When CsRbMg4Hg4As6 in Fmmm is calculated with r2SCANh (remark: doubtful: it includes the strain energy of another functional's geometry), the mixing enthalpy with respect to Pmmm CsMg2Hg2As3 and Pmmm RbMg2Hg2As3 is 0.902 meV atom⁻¹.